formula & space group & system & theory & result \\
\hline
Ca$_2$O$_4$Sn & Pbam & gold-for-tin substitution, 1 in every 4 substituted & HSE06 & theoretical energy gap between occupied and unoccupied states 1.611 eV; net μ$_{spin}$ per cell 1 μB; maximum local spin moment 0.345 μB \\
Cu$_4$PdYb & F$\bar{4}$3m & platinum-for-copper substitution, 1 in every 16 substituted & MVS & electronic DOS in a window of about ±0.4 eV centered on the Fermi energy 0.267 states/eV per atom \\
Nb2Co2In & P4/mbm & - & HSE06 & electronic DOS in a window of about ±0.2 eV centered on the Fermi energy 0.556 states/eV per atom \\
Al$_7$Ba$_2$Ge & P$\bar{4}$m2 & neutral carbon interstitial defect, 40-atom supercell & r2SCAN & electronic DOS in a window of about ±0.4 eV centered on the Fermi energy 0.256 states/eV per atom \\
NbTi & P4/mmm & (110) surface, 12.1 Å thick film & WC & theoretical bandgap energy 0.00 eV \\
ordered InP$_{0.5}$As$_{0.5}$ & Cm & - & HSE06 & theoretical widest gap in the density of states around E$_F$ 0.834 eV; theoretical energy gap between occupied and unoccupied states 0.834 eV \\
2H-NbS$_2$ & - & indium-for-niobium substitution, 1 in every 8 substituted & rVV10 & energy of substitution 3.81 eV \\
BaCrF$_8$Sn$_2$ & P$\bar{1}$ & - & r2SCAN+rVV10 & cell parameter a 4.201 Å; length of lattice vector b 6.324 Å; c 7.121 Å \\